Si(001)-(2×1) slab with the remaining surface sites passivated by hydrogen, band of the Ge-Si stretch of SiH3 bonded to Ge (one mode per cell) at the reacting site after the step SiH4(g) → SiH3* + H* (at the two atoms of one dimer (bare Ge and bare Ge)), 2.4 nm² cell
functional: DFT-PBEsol
remark: not checked against measurements; the product may have lower forms
absolute IR intensity A per cell (E-field perpendicular to the surface): 0.1 km/mol

bare β-Si3N4(0001), band of the antisymmetric deformation of CH3 bonded to N (mixed with the scissor of CH2 bonded to C and N; antisymmetric deformation of CH3 bonded to C; the higher in wavenumber of 2 such; 7 modes per cell) at the reacting site after the step Hf(NEtMe)4 → Hf(NEtMe)3* + NEtMe*, 1.5 nm² cell
functional: DFT-PBEsol
remark: not checked against measurements; the product may have lower forms
absolute IR intensity A per cell (E-field perpendicular to the surface): 16 km/mol

Ge(110) with adsorbed H covering the rest of the surface, band of the bend of GeH bonded to three Ge (4 modes per cell) at the reacting site after the step SiH2Cl2(g) → SiHCl2* + H* (at two bonded surface atoms (bare Ge and bare Ge)), 1.4 nm² cell
functional: r2SCAN+rVV10
remark: not checked against measurements; this method's intensities are noisy on Si and Ge, and weak ones by twofold or more; the product may have lower forms
absolute IR intensity A per cell (E-field perpendicular to the surface): 2.8 km/mol

α-cristobalite SiO2(101) with 4.9 single silanols per nm², band of the symmetric N-C stretch of CH3 bonded to N (mixed with the rock of CH3 bonded to N; one mode per cell) at the reacting site after the step O-H* + Mo(NtBu)2(NMe2)2 → O-Mo(NtBu)2(NMe2)* + HNMe2, 1.6 nm² cell
functional: DFT-PBEsol
remark: not checked against measurements; the product may have lower forms
absolute IR intensity A per cell (E-field perpendicular to the surface): 27 km/mol